When OsSi2 (Cmce) is calculated with r2SCAN+rVV10, the lowest antisite pair formation energy is 4.32 eV.

We ran r2SCAN+rVV10 on CuZnGaS3 (copper zinc gallium sulfide) (#122) (elements: metals) and found that its lowest antisite pair formation energy is 0.30 eV.

When intermetallic Fe5Al6 (#71) is calculated with r²SCAN, the lowest antisite pair formation energy is 0.77 eV.

We ran r²SCAN on intermetallic Sc5ZrCo4 (#123) (elements: metals) and found that its lowest antisite pair formation energy is -0.09 eV.

When FeCoSi (P-3m1) (elements: metals) is calculated with r²SCAN, the lowest antisite pair formation energy is -0.03 eV.

When bismuth oxytelluride (Bi2O2Te) (#139) is calculated with r2SCAN+rVV10, the lowest antisite pair formation energy is 3.07 eV.

We ran HSE on strontium zinc oxide (SrZnO2) (#152) (elements: metals) and found that its lowest antisite pair formation energy is 2.37 eV.

When intermetallic Ca5Al5Bi (#187) is calculated with r²SCAN, the lowest antisite pair formation energy is 1.48 eV.

When ZrMoGe (zirconium molybdenum germanide) (#62) is calculated with r²SCAN, the lowest antisite pair formation energy is 1.58 eV.

We ran r²SCAN on intermetallic Mn4Fe3In2 (#2) and found that its lowest antisite pair formation energy is 0.01 eV.

We ran r²SCAN on Ni2Ge (Pnma) and found that its lowest antisite pair formation energy is 2.20 eV.

When intermetallic NiSn (#194) is calculated with r²SCAN, the lowest antisite pair formation energy is 3.66 eV.

We ran r²SCAN on intermetallic Cu4Al3 (#148) and found that its lowest antisite pair formation energy is 0.14 eV.

When TiMnSi2 (titanium manganese silicide) (#55) is calculated with r²SCAN, the lowest antisite pair formation energy is 1.77 eV.

We ran r²SCAN on AuCu3-type YIn3 (Pm-3m) and found that its lowest antisite pair formation energy is 2.40 eV.

When Si2Te (#63) is calculated with r²SCAN, the lowest antisite pair formation energy is 2.55 eV.

We ran r²SCAN on intermetallic ZrAuCd (#194) and found that its lowest antisite pair formation energy is 1.05 eV.

We ran r²SCAN on intermetallic La2Rh2In (#15) (elements: metals) and found that its lowest antisite pair formation energy is 1.21 eV.

When ZrRh7 (Fm-3m) is calculated with r²SCAN, the lowest antisite pair formation energy is 0.81 eV.

When AgInS2 (Pna21) is calculated with r2SCAN+rVV10, the lowest antisite pair formation energy is 1.17 eV.

We ran HSE on Ag2CdGeS4 (Pna21) and found that its lowest antisite pair formation energy is 0.20 eV.

We ran r²SCAN on AgMg2InS4 (Pmn21) (elements: metals) and found that its lowest antisite pair formation energy is 0.33 eV.

We ran r²SCAN on SrPbS2 (R-3m) and found that its lowest antisite pair formation energy is -0.18 eV.

When intermetallic PdAl6 (#63) is calculated with r²SCAN, the lowest antisite pair formation energy is 0.04 eV.

We ran r²SCAN on Hf2Fe7 (C2/m) and found that its lowest antisite pair formation energy is 1.86 eV.

When Mn2ZnC (P63/mmc) is calculated with r²SCAN, the lowest antisite pair formation energy is 1.98 eV.

When pyrochlore bismuth platinate is calculated with r²SCAN, the lowest antisite pair formation energy is 2.27 eV.

We ran r2SCAN+rVV10 on CuPdTe4 (copper palladium telluride) (#10) and found that its lowest antisite pair formation energy is -0.04 eV.

When intermetallic CaNi2Al (#51) (elements: metals) is calculated with r²SCAN, the lowest antisite pair formation energy is 0.28 eV.

When MgPbP2 (magnesium lead phosphide) (#122) is calculated with r2SCAN+rVV10, the lowest antisite pair formation energy is 0.65 eV.

When stannite Cu2MnGeTe4 is calculated with r2SCAN+rVV10, the lowest antisite pair formation energy is 0.16 eV.

When K2SiP2 (#72) is calculated with HSE (remark: another defect is cheaper), the lowest antisite pair formation energy is 4.51 eV.